Computed values

At the HISS level, O vacancy near the amorphous SiO2/amorphous InGaZnO4 interface (6.3 Å into the amorphous InGaZnO4 from interface 2, total charge 0, reaction: the O vacancy + H2 → 2 H on its cations) (remark: one path at one site in one model; an end point may not be fully relaxed; more than one step, with one saddle converged; not checked against measurements) shows an energy of the transition state with respect to the neutral site plus free H2 of 1.41 eV.

At the HISS level, O vacancy near the amorphous Al2O3/amorphous InGaZnO4 interface (6.4 Å into the amorphous InGaZnO4 from interface 1, total charge 0, reaction: the O vacancy + H2 → 2 H on its cations) (remark: one path at one site in one model; an end point may not be fully relaxed; more than one step, with one saddle converged; not checked against measurements) shows an energy of the transition state with respect to the neutral site plus free H2 of 2.15 eV.